Simulation summary

GGA-PBEsol gives Nb3As2P (Imm2) (remark: without LO-TO splitting) an ω_max(Γ) of 399 cm-1.